Q: What does r2SCAN give for an O dopant on a N site in C₂CrMo₃N₂ (space group P-3m1, no. 164) (1 in every 8 substituted) (remark: doubtful)?
A: The substitutional energy is -1.3 eV.

Q: What does PBEsol give for a neutral Re-on-W antisite in WReO6 (space group P4/mmm) (32-atom cell)?
A: The N(E) within ~0.4 eV of EF is 0.195 states/eV per atom.

Task: estimate the PET-OMat-S (machine-learned potential) result for the (110) surface of TiMoFe2 (space group P4/mmm) (8.3 Å film).
Answer: surface formation energy 2.3 J/m²

Q: What does PBE give for a (001)-oriented surface of cubic titanium(IV) carbide (film thickness 12.9 Å)?
A: The surface formation energy is 1.6 J/m².
When TiC (Fm-3m) is measured, the mean surface energy is 1.19 J/m² (face).